Q: What does r2SCAN+rVV10 give for ThSiSe (001) in I4/mmm?
A: The surface energy is 0.54 J/m2.

Q: What does DFT-r2SCAN give for ThAu3N in P4/nmm?
A: The formation energy is -0.84 eV/atom.

Task: estimate the DFT-r2SCAN result for KNaCa2H6 in Pmc2_1.
Answer: volume 16.2 Å³/atom

Task: estimate the DFT-r2SCAN result for LuNiAl4 in Cmcm.
Answer: net magnetic moment 0.00 μB/atom

Task: estimate the DFT-r2SCAN result for UPt3 in Pm-3m.
Answer: formation energy -0.87 eV/atom

Task: estimate the DFT-PBE result for the Y3Si5 contact to 3 × 10²⁰ cm⁻³ doped Si with La first and 3/3 Ga in atomic plane 1.
Answer: work of separation 2.28 J/m²

Task: estimate the r2SCAN+rVV10 result for the (111) surface of YAuTe in F-43m.
Answer: surface energy 0.58 J/m2

Q: What does DFT-r2SCAN give for bismuth uranate (Bi2UO6) in P-3m1?
A: The formation energy is -2.21 eV/atom.